| formula | space group | system | functional | remark | result |
|---|---|---|---|---|---|
| W2S3Se | Pmm2 | - | PET-OMAD-S+D3(BJ) (machine-learned potential) | - | volume 17.1 A^3/atom |
| TaWRu₃Co₃ | P4mm | - | PBEsol | - | volume 12.8 A^3/atom |
| CuAsS₂ | P4̄m2 | - | PBEsol | - | ρ 4.469 g/cm^3; average nearest-neighbor distance ⟨d_NN⟩ 2.345 Å; a 4.194 Å; c 4.279 Å; average S-site bond length (4 nearest neighbors) 2.355 Å |
| PbSrRu₂O₆ | Imm2 | - | PBEsol | - | DOS within ~0.2 eV of E_F 0.574 states/eV per atom; spin polarization near E_F -15.88 %; maximum spin magnetic moment on a single atom 1.074 μ_B |
| HfZrSi₂O₈ | Amm2 | - | PBEsol | - | theoretical minimum vertical band gap 3.089 eV |
| YTe₃ | - | nanosheet | PBE | - | DOS within ~0.2 eV of E_F 0.242 states/eV per atom |
| Sr3CdNb2O9 | P-3m1 | - | HSE06@PBE | - | theoretical energy gap 4.80 eV |
| RuCuAl4 | P21/m | +3% uniaxial strain along [001] | WC | - | DOS within ~0.4 eV of E_F 0.411 states/eV per atom |
| TaAl5 | P6322 | - | TPSS | doubtful: it includes the strain energy of another functional's geometry | ΔE_f -0.16 eV/atom |
| ordered Mo₀.₅W₀.₅Co₂ | P6̄m2 | - | EAM (force field) | - | bulk modulus B 195 GPa |
| K₄Sb₂O₅ | Amm2 | -3.6% uniaxial strain parallel to [001] | PET-OMat-S (machine-learned potential) | - | volume 21.3 A^3/atom |
| AlNi2Cu2 | R-3m | - | revPBE | - | volume 12.2 A^3/atom |